Task: estimate the r2SCAN+U result for Ba3O24P6V4 [P21, No. 4].
Answer: electron effective mass m_n* (density of states) 8.3 m₀, effective density of states at the conduction band edge at 300 K 6e+20 cm^-3, ΔE to next CB (same spin) 0.00 eV, energy offset to the CBM of the other spin channel 1.26 eV, valence-band hole effective mass 31 m₀ and m_dh* 9.0 m₀

Task: estimate the r²SCAN result for AsF4KO [P21/c, No. 14].
Answer: C11 18.6 GPa, C12 11.2 GPa, C13 13.2 GPa, C22 31.9 GPa, C23 14.0 GPa and C33 59.4 GPa